DFT results

According to r2SCAN+rVV10, the reaction MoO2Cl2 → MoO2Cl* + Cl* at a full inhibitor layer of aniline (bound by aniline → C6H6N* + H*; 3.6 per nm²) on bare Si-Co-Si-terminated CoSi2(111) surface (1.10 nm² cell) (remark: not checked against measurements; from a constrained structure, not a true saddle; the inhibitors move aside, over an unknown barrier; the top may be a constrained point on the way into the layer) has an E_TS relative to the separated reactants of 0.23 eV and a ΔE‡ shift of the TS level by the inhibitor (inhibited − uninhibited, best site on each) of 3.51 eV.
According to transition-state theory on optB88-vdW//r2SCAN+rVV10, HfCl4 adsorbed on a full inhibitor layer of phenol (bound by phenol → C6H5O* + H*; 1.7 per nm²), less one molecule per cell, on a-Si3N4 with 4.3 NH2/nm² and 4.3 NH/nm² (1.16 nm² cell, gas at 10 Pa) (remark: not checked against measurements; one patch of a glass that a learned potential made; the slab has a lower form; with estimated vibrations) has a log₁₀ of the equilibrium fractional surface coverage of the undissociated molecule at 250 °C, reactions excluded of 0.0.
According to transition-state theory on rev-vdW-DF2//r2SCAN+rVV10, the reaction Hf(NMe2)4 → C8H23HfN4* + H* (by C-H scission; Hf(NMe2)4 = tetrakis(dimethylamido)hafnium) at a full inhibitor layer of butanethiol (bound by BuSH + OH* → C4H9S* + H2O; 3.8 per nm²) on disordered RuO2 adlayer on Ru(0001) with surface OH coverage of 3.8 per nm² (model of native RuOx on Ru) (1.57 nm² cell, gas at 10 Pa) (remark: not checked against measurements; an unconfirmed saddle; its electronic state is in doubt; one patch of a glass that a learned potential made; with estimated vibrations) has a log10 of the surface reaction rate constant relative to the adsorbed state, k in s⁻¹, T = 250 °C of -2.4.
At the ωB97M-V//r2SCAN+rVV10 level, the reaction O-H* + ZrCl4 → O-ZrCl3* + HCl at a full inhibitor layer of butanethiol (bound by BuSH + OH* → C4H9S* + H2O; 3.3 per nm²) on amorphous HfO2 with 6.7 OH/nm² (1.19 nm² cell) (remark: not checked against measurements; from a constrained structure, not a true saddle; one patch of a glass that a learned potential made) shows an E_TS relative to the separated reactants of -0.84 eV, an activation barrier from the adsorbed state of 0.91 eV and a ΔE‡ shift of the TS level by the inhibitor (inhibited − uninhibited, best site on each) of 0.82 eV.
At the transition-state theory on optB88-vdW//r2SCAN+rVV10 level, tricarbonyl(trimethylenemethane)ruthenium adsorbed on a full inhibitor layer of butanethiol (bound by BuSH → C4H9S* + H*; 2.5 per nm²), less one molecule per cell, on clean TiC(100) surface (1.21 nm² cell, gas at 10 Pa) (remark: not checked against measurements; with estimated vibrations) shows a log₁₀ of the equilibrium fractional surface coverage of the undissociated molecule at 250 °C, reactions excluded of -1.8.
At the transition-state theory on r2SCAN+rVV10 level, MoCl5 adsorbed on a full inhibitor layer of butylsilane (bound by SiH3(nBu) → SiC4H11* + ½ H2; 4.7 per nm²), less one molecule per cell, on bare (110) face of tungsten (1.48 nm² cell, gas at 10 Pa) (remark: not checked against measurements; the adsorbed precursor is ionized, so this holds only at about one per cell; the reference layer relaxed to a lower form; with estimated vibrations) shows a log₁₀ of the equilibrium fractional surface coverage of the undissociated molecule at 400 °C, reactions excluded of 0.0.
At the transition-state theory on rev-vdW-DF2//r2SCAN+rVV10 level, the reaction O-H* + Hf(MeCp)2Me(OMe) → O-Hf(MeCp)2Me* + MeOH (Hf(MeCp)2Me(OMe) = methoxo(methyl)bis(methylcyclopentadienyl)hafnium) on OH-terminated α-cristobalite SiO2(101) (single silanols, 4.9 OH/nm²) (1.63 nm² cell, gas at 10 Pa) (remark: this method missed its lab check on sticking probabilities) shows a common logarithm of the net per-site reaction rate in s⁻¹ at 150 °C, competition from other reactions ignored of 2.6, a common logarithm of the net per-site reaction rate in s⁻¹ at 250 °C, competition from other reactions ignored of 1.2, a common logarithm of the net per-site reaction rate in s⁻¹ at 350 °C, competition from other reactions ignored of 0.2 and a common logarithm of the net per-site reaction rate in s⁻¹ at 450 °C, competition from other reactions ignored of -0.5.
At the ωB97M-V//r2SCAN+rVV10 level, the reaction Mo(cht)(CO)2* + H2 → Mo(cht)(CO)2(H2) (which leaves the surface) on AlN(0001), with NH2 on three in four of the top Al atoms and NH3 on the rest, carrying the product of Mo(cht)(CO)3 → Mo(cht)(CO)2* + CO (1.00 nm² cell) (remark: not checked against measurements; a higher saddle may lie on the way; an unconfirmed saddle; the polar slab has an unscreened field) shows an activation barrier from the adsorbed state of 0.69 eV and an E_TS relative to the separated reactants of 0.59 eV.
At the r2SCAN+rVV10 level, the reaction Co(CO)3(NO) → O* + C3CoNO3* at a full inhibitor layer of butanethiol (bound by BuSH → C4H9S* + ½ H2; 5.6 per nm²) on clean TiN(100) surface (1.78 nm² cell) (remark: not checked against measurements; a higher saddle may lie on the way; an unconfirmed saddle; its electronic state is in doubt; the inhibitors move aside, over an unknown barrier; the reference layer relaxed to a lower form) shows an activation barrier from the adsorbed state of 2.32 eV.
At the transition-state theory on optB88-vdW//r2SCAN+rVV10 level, HfCl4 adsorbed on a full inhibitor layer of phenylphosphonic acid (bound by PhPO3H2 → PC6H6O3* + ½ H2; 4.7 per nm²), less one molecule per cell, on bare (111) face of copper (1.48 nm² cell) (remark: not checked against measurements; it binds more strongly between the inhibitors; with estimated vibrations) shows an Arrhenius parameter E_a of molecular desorption at 250 °C of 0.61 eV, a base-10 logarithm of the rate constant for desorption of the intact molecule in s⁻¹ at 150 °C of 9.1, a base-10 logarithm of the rate constant for desorption of the intact molecule in s⁻¹ at 250 °C of 10.6 and a base-10 logarithm of the rate constant for desorption of the intact molecule in s⁻¹ at 350 °C of 11.5.
At the transition-state theory on HSE06-D3(BJ)//r2SCAN+rVV10 level, bis(ethylcyclopentadienyl)ruthenium adsorbed on a full inhibitor layer of 3-hexyne (bound by hexyne + H* → C6H11*; 2.8 per nm²) on native cobalt oxide, modelled as wurtzite CoO(0001) with 5.7 bridging OH/nm² (1.40 nm² cell, gas at 10 Pa) (remark: not checked against measurements; with estimated vibrations) shows a log₁₀ of the equilibrium fractional surface coverage of the undissociated molecule at 250 °C, reactions excluded of -8.9.
At the transition-state theory on rev-vdW-DF2//r2SCAN+rVV10 level, the reaction Mo(PhEt)2 → C16H19Mo* + H* (by C-H scission; Mo(PhEt)2 = bis(ethylbenzene)molybdenum) at a full inhibitor layer of butylphosphonic acid (bound by BuPO3H2 → PC4H10O3* + ½ H2; 5.9 per nm²), less one molecule per cell, on bare (110) face of molybdenum (1.54 nm² cell, gas at 10 Pa) (remark: not checked against measurements; a structure isn't fully relaxed; from a constrained structure, not a true saddle; the reference layer relaxed to a lower form; with estimated vibrations) shows a log10 of the surface reaction rate constant relative to the adsorbed state, k in s⁻¹, T = 250 °C of -35.2.
At the transition-state theory on r2SCAN+rVV10 level, MoO2Cl2 adsorbed on a full inhibitor layer of pyridine (bound by pyridine → C5H4N* + H*; 2.0 per nm²), less one molecule per cell, on a-MoO3 surface (4.1 OH nm⁻²) representing the native oxide of molybdenum (1.46 nm² cell) (remark: not checked against measurements; a better pose may have been missed; its electronic state is in doubt; one patch of a glass that a learned potential made; with estimated vibrations) shows an Arrhenius parameter E_a of molecular desorption at 400 °C of 1.15 eV, a log10 of the pre-exponential for desorption of the adsorbed molecule without reaction, in s⁻¹, at 400 °C of 18.1, a base-10 logarithm of the rate constant for desorption of the intact molecule in s⁻¹ at 250 °C of 7.0, a base-10 logarithm of the rate constant for desorption of the intact molecule in s⁻¹ at 400 °C of 9.5 and a base-10 logarithm of the rate constant for desorption of the intact molecule in s⁻¹ at 550 °C of 11.0.
At the transition-state theory on optB88-vdW//r2SCAN+rVV10 level, the reaction Ru(tmm)(CO)3 → RuC7H6O3* (in which the surface's O-H bond parts; Ru(tmm)(CO)3 = tricarbonyl(trimethylenemethane)ruthenium) at a full inhibitor layer of (dimethylamino)trimethylsilane (bound by SiMe3(NMe2) + H* → SiC3H9* + C2H7N; 2.8 per nm²), less one molecule per cell, on hydroxylated wurtzite ZnO(0001), with 5.6 bridging OH per nm² (1.44 nm² cell, gas at 10 Pa) (remark: not checked against measurements; the polar slab has an unscreened field; with estimated vibrations) shows an activation energy for reaction out of the adsorbed state from the Arrhenius equation at 250 °C of 0.73 eV, a log10 of the surface reaction rate constant relative to the adsorbed state, k in s⁻¹, T = 250 °C of 4.9 and a log10(forward TOF / s⁻¹) at 250 °C, without the back reaction of 0.0.
According to rev-vdW-DF2//r2SCAN+rVV10, the reaction [C4H11O3Si]H* + Hf(NMe2)4 → [C4H11O3Si]Hf(NMe2)3* + HNMe2 (Hf(NMe2)4 = tetrakis(dimethylamido)hafnium) at a full inhibitor layer of butyltrihydroxysilane (bound by Si(nBu)(OH)3 → SiC4H11O3* + ½ H2; 5.1 per nm²) on bare Ru(0001) (1.57 nm² cell) (remark: not checked against measurements; an unconfirmed saddle) has an E_TS relative to the separated reactants of 1.18 eV and an activation barrier from the adsorbed state of 1.75 eV.
According to transition-state theory on HSE06-D3(BJ)//r2SCAN+rVV10, the reaction O-[C3H9Si]* + MoCl5 → O-MoCl4* + [C3H9Si]Cl at a full inhibitor layer of (dimethylamino)trimethylsilane (bound by SiMe3(NMe2) + H* → SiC3H9* + C2H7N; 3.9 per nm²) on amorphous Ta2O5 with 4.7 OH/nm² (1.27 nm² cell, gas at 10 Pa) (remark: not checked against measurements; a higher saddle may lie on the way; an unconfirmed saddle; one patch of a glass that a learned potential made; other bonds change too; the slab has a lower form; with estimated vibrations) has a common logarithm of the net per-site reaction rate in s⁻¹ at 550 °C, competition from other reactions ignored of -13.8.